Computed values

With r2SCAN+rVV10//rev-vdW-DF2, we obtain for an adlayer of atomic Si on Ni/Si-terminated NiSi(010) (axes b < a < c) (1.16 nm² cell) (remark: not checked against measurements) a mean formation energy per adsorbate (0.9 per nm², against SiH4(g) and H2(g)) of -0.50 eV, a mean formation energy per adsorbate (3.5 per nm², against SiH4(g) and H2(g)) of -0.48 eV, a mean formation energy per adsorbate (6.9 per nm², against SiH4(g) and H2(g)) of -0.45 eV and a mean formation energy per adsorbate (13.9 per nm², against SiH4(g) and H2(g)) of -0.32 eV.
Calculations on a layer of surface-bound NH on a (110) slab of tetragonal MoSi$_{2}$ terminated by both Mo and Si atoms (1.25 nm² cell) with r2SCAN+rVV10//rev-vdW-DF2 (remark: not checked against measurements; the surface itself rearranges; at best metastable in rev-vdW-DF2; may be too high, as it was run without spin; may be far too high, as forms that rebuild the surface were set aside) yield a mean formation energy per adsorbate (13.6 per nm², against NH3(g) and H2(g)) of 0.06 eV.
With RPBE//rev-vdW-DF2, we obtain for an adlayer of Cp on Co(0001) (1.33 nm² cell) (remark: not checked against measurements) a mean formation energy per adsorbate (0.8 per nm², against CH4(g) and H2(g)) of 6.28 eV, a mean formation energy per adsorbate (1.5 per nm², against CH4(g) and H2(g)) of 6.37 eV, a mean formation energy per adsorbate (2.3 per nm², against CH4(g) and H2(g)) of 6.46 eV and a mean formation energy per adsorbate (3.0 per nm², against CH4(g) and H2(g)) of 6.64 eV.
Calculations on an adlayer of CH$_{3}$C on Si-terminated TiSi$_{2}$(111) in the C54 phase (1.36 nm² cell) with optB88-vdW//rev-vdW-DF2 (remark: not checked against measurements; the surface itself rearranges; at best metastable in rev-vdW-DF2) yield a mean formation energy per adsorbate (10.3 per nm², against CH4(g) and H2(g)) of 2.31 eV.
Calculations on Al(CH$_{3}$)(ads) on Mo(321) (1.11 nm² cell) with RPBE//rev-vdW-DF2 (remark: not checked against measurements) yield a mean formation energy per adsorbate (0.9 per nm², against Al(s), CH4(g) and H2(g)) of -0.65 eV, a mean formation energy per adsorbate (3.6 per nm², against Al(s), CH4(g) and H2(g)) of -0.65 eV, a mean formation energy per adsorbate (4.5 per nm², against Al(s), CH4(g) and H2(g)) of -0.61 eV, a mean formation energy per adsorbate (5.4 per nm², against Al(s), CH4(g) and H2(g)) of -0.58 eV, a mean formation energy per adsorbate (8.1 per nm², against Al(s), CH4(g) and H2(g)) of -0.41 eV and a mean formation energy per adsorbate (9.0 per nm², against Al(s), CH4(g) and H2(g)) of -0.26 eV.
Calculations on an adlayer of iPr-amd on Ni-terminated δ-Ni2Si(100) (axes b < a < c) (1.57 nm² cell, iPr-amd: N,N'-diisopropylacetamidinate) with rev-vdW-DF2 (remark: not checked against measurements) yield a mean formation energy per adsorbate (0.6 per nm², against CH4(g), NH3(g) and H2(g)) of 4.97 eV, a mean formation energy per adsorbate (1.3 per nm², against CH4(g), NH3(g) and H2(g)) of 5.03 eV and a mean formation energy per adsorbate (1.9 per nm², against CH4(g), NH3(g) and H2(g)) of 5.36 eV.
With RPBE//rev-vdW-DF2, we obtain for Si-terminated Mo$_{5}$Si$_{3}$(110) with an adlayer of Mo atoms (1.01 nm² cell) (remark: not checked against measurements) a mean formation energy per adsorbate (1.0 per nm², against Mo(s)) of 1.41 eV, a mean formation energy per adsorbate (14.9 per nm², against Mo(s)) of 0.51 eV and a mean formation energy per adsorbate (17.9 per nm², against Mo(s)) of 0.68 eV.
With r2SCAN+rVV10//rev-vdW-DF2, we obtain for an adlayer of TiCp on Si-terminated TiSi(210) (axes b < c < a) (1.95 nm² cell) (remark: not checked against measurements) a mean formation energy per adsorbate (0.5 per nm², against Ti(s), CH4(g) and H2(g)) of 4.67 eV, a mean formation energy per adsorbate (1.5 per nm², against Ti(s), CH4(g) and H2(g)) of 4.67 eV, a mean formation energy per adsorbate (2.6 per nm², against Ti(s), CH4(g) and H2(g)) of 4.71 eV and a mean formation energy per adsorbate (3.6 per nm², against Ti(s), CH4(g) and H2(g)) of 4.74 eV.
With optB88-vdW//rev-vdW-DF2, we obtain for an adlayer of Me-amd on Sc/Si-terminated ScSi(010) (axes c < a < b) (1.6 nm² cell, Me-amd: N,N'-dimethylacetamidinate) (remark: not checked against measurements; a forced packing, past saturation) a mean formation energy per adsorbate (4.4 per nm², against CH4(g), NH3(g) and H2(g)) of 2.64 eV.
Calculations on Si-terminated NiSi$_{2}$(111) with an adlayer of N atoms (1.15 nm² cell) with optB88-vdW//rev-vdW-DF2 (remark: not checked against measurements; the surface itself rearranges; lies above a mixture of thinner and denser layers in rev-vdW-DF2; may be far too high, as forms that rebuild the surface were set aside) yield a mean formation energy per adsorbate (3.5 per nm², against N2(g)) of -0.01 eV and a mean formation energy per adsorbate (7.8 per nm², against N2(g)) of -0.30 eV.
Calculations on an adlayer of EtCp on Co/Si-terminated CoSi(100) (1.17 nm² cell) with optB88-vdW//rev-vdW-DF2 (remark: not checked against measurements) yield a mean formation energy per adsorbate (0.9 per nm², against CH4(g) and H2(g)) of 5.55 eV, a mean formation energy per adsorbate (1.7 per nm², against CH4(g) and H2(g)) of 5.54 eV, a mean formation energy per adsorbate (2.6 per nm², against CH4(g) and H2(g)) of 5.92 eV, a mean formation energy per adsorbate (3.4 per nm², against CH4(g) and H2(g)) of 6.05 eV, a mean formation energy per adsorbate (4.3 per nm², against CH4(g) and H2(g)) of 6.43 eV and a mean formation energy per adsorbate (5.1 per nm², against CH4(g) and H2(g)) of 6.74 eV.
Calculations on an adlayer of Me-amd on Ru(0001) (1.02 nm² cell, Me-amd: N,N'-dimethylacetamidinate) with rev-vdW-DF2 (remark: not checked against measurements) yield a mean formation energy per adsorbate (1.0 per nm², against CH4(g), NH3(g) and H2(g)) of 2.53 eV, a mean formation energy per adsorbate (2.0 per nm², against CH4(g), NH3(g) and H2(g)) of 2.69 eV, a mean formation energy per adsorbate (2.9 per nm², against CH4(g), NH3(g) and H2(g)) of 2.82 eV and a mean formation energy per adsorbate (3.9 per nm², against CH4(g), NH3(g) and H2(g)) of 3.04 eV.
Calculations on acac adlayer/Al$_{3}$Sc(111) (Al/Sc termination) (1.16 nm² cell, acac: acetylacetonate) with r2SCAN+rVV10//rev-vdW-DF2 (remark: not checked against measurements; the surface itself rearranges; at best metastable in rev-vdW-DF2; a forced packing, past saturation; may be too high, as it was run without spin) yield a mean formation energy per adsorbate (4.3 per nm², against CH4(g), H2O(g) and H2(g)) of 4.62 eV.
Calculations on a layer of C(ads) on N-terminated ε-TaN(10-11) (1.12 nm² cell) with optB88-vdW//rev-vdW-DF2 (remark: not checked against measurements; the surface itself rearranges) yield a mean formation energy per adsorbate (8.9 per nm², against CH4(g) and H2(g)) of 2.79 eV, a mean formation energy per adsorbate (9.8 per nm², against CH4(g) and H2(g)) of 2.83 eV, a mean formation energy per adsorbate (10.7 per nm², against CH4(g) and H2(g)) of 2.90 eV and a mean formation energy per adsorbate (11.6 per nm², against CH4(g) and H2(g)) of 3.05 eV.
With RPBE//rev-vdW-DF2, we obtain for an adlayer of atomic Ti on Si/Ti-terminated Ti5Si3(0001) (1.44 nm² cell) (remark: not checked against measurements; lies above a mixture of thinner and denser layers in rev-vdW-DF2; its magnetic state may differ from rev-vdW-DF2's; the program warned about an electronic state) a mean formation energy per adsorbate (12.5 per nm², against Ti(s)) of 0.09 eV.
With optB88-vdW//rev-vdW-DF2, we obtain for the Si-terminated PtSi(011) surface with adsorbed F atoms (lattice axes b < a < c) (1.58 nm² cell) (remark: not checked against measurements; the surface itself rearranges; at best metastable in rev-vdW-DF2; may be far too high, as forms that rebuild the surface were set aside) a mean formation energy per adsorbate (11.4 per nm², against F2(g)) of -3.75 eV.